DFT results

Within DFT-r2SCAN, Ti segregated at the fcc Cu Σ5 (210)[001] symmetric tilt GB (dopant on Cu site, 7.0 dopant atoms/nm²) (remark: the solute changed the boundary's structure) is found to have a shortest titanium-copper distance of 2.39 angstrom, a Bader charge q_B of the Ti impurity of 1.43 e and a change in grain boundary normal expansion with respect to the clean boundary of 0.05 angstrom.

Within rev-vdW-DF2, CH2C(CH2)O* → CH2C(CH)O* + H* on Pt(111) (remark: this method missed its lab check) is found to have a forward activation barrier from the adsorbed reactant of 0.97 eV.